Calculated properties

[TASK] BaTe (space group Pm-3m), -1.5% biaxial strain in the (001) plane, other dimensions held: calculated smallest direct gap = 2.220 eV
[DD-PBE0] MgHgZnCdTe4 (space group Cm), -1% biaxial strain in the (010) plane: calculated smallest direct gap = 1.293 eV
[HISS] Al5PAs4 (space group R3m, no. 160), lattice fixed to that of Ga5PAs4: calculated smallest direct gap = 3.351 eV
[SCAN0] Be2SnGeP4 (space group I-4), on the lattice of Be2SnSiP4: calculated smallest direct gap = 2.556 eV
[HSE06] Na2HfAs2 (space group P-3m1): calculated smallest direct gap = 1.002 eV
[HSE06] Sc2InGaN4 (space group Cmmm), +1.2% biaxial strain in the (100) plane: calculated smallest direct gap = 1.470 eV
[HSE06] InSc3N4 (space group I4/mmm, no. 139), at a pressure of 6 GPa: calculated smallest direct gap = 1.776 eV
[MN12-SX] ZnBeGe2As4 (space group I-4, no. 82), uniaxial strain ∥ [110]: +0.5%: calculated smallest direct gap = 1.204 eV
[r2SCAN] ilmenite-type TiZnO3: calculated smallest direct gap = 3.508 eV; vs expt.: band gap 3.1 eV
[LDA] Pb2SrK2Se4 (space group C2/m, no. 12): calculated smallest direct gap = 0.970 eV
[revPBE0] Ga2AlNP2 (space group I-4m2): calculated smallest direct gap = 2.250 eV
[HSE06] Be2Hg4TeSe5 (space group Cm), -3% biaxial strain in the (001) plane: calculated smallest direct gap = 0.987 eV, energy relative to the unstrained cell = 16.66 meV/atom, mean in-plane stress, positive in tension = -3.569 GPa
[PBEsol] bromellite (BeO), uniaxial strain ∥ [1-100]: +2.4%: calculated smallest direct gap = 7.324 eV; vs expt.: unstrained BeO (P63mc): band gap 10.59 eV (ground-state structure, not zinc-blende; at Γ)
[HSE06] SrSnF6 (space group Fm-3m): calculated smallest direct gap = 8.103 eV
[HISS+SOC] Cs5F4Cl (space group C2/m, no. 12): calculated smallest direct gap = 7.184 eV
[HSE06] Co4S3OCl4 (space group P3m1): calculated smallest direct gap = 2.592 eV, hole mass (harmonic mean over directions) = 1.758 m_e